First-principles data

Compound; Space group; System; Method; Average distance from each atom to its closest neighbor [Å]; Vertical distance between the film's topmost and bottommost nuclei [Å]; Closest atom–atom distance [Å]
trigonal Mo3W2Nb4(11-20); P-3m1; 4.5 Å slab; r2SCAN meta-GGA; 2.596; 2.274; 2.510